DFT results

r2SCAN+rVV10 gives a vacuum-separated Hf₀.₅Zr₀.₅O₂ (001) slab containing 6 cation layers and constructed from the monoclinic structure (space group P21/c) (Hf and Zr in alternate planes, 2×1 cell, bare, doped with 2 Sm for Hf and 1 O vacancy per 53 Å² cell, dopants in the second cation layer at the face with the lower vacuum level before doping) (remark: not checked against measurements) a solution energy of Sm taking up bixbyite Sm₂O₃ and giving off monoclinic HfO₂ of 0.503 eV per Sm and a dopant-induced change in the vacuum energy difference across the slab (surface with higher E_vac before doping minus the opposite surface) of 0.69 eV.